At the DFT-PBEsol level, neutral Au_Al in Zr3Pt2AuAl3 in P31m, No. 157 (pure-element reservoirs, 54-atom supercell) shows a formation energy of 0.34 eV.

According to vdW-DF2, neutral Va_S (site 1 of 2) in Cd3STe2 in P3m1, No. 156 (pure-element reservoirs, 48-atom supercell) (remark: doubtful: it includes the strain energy of another functional's geometry) has a formation energy of 1.77 eV.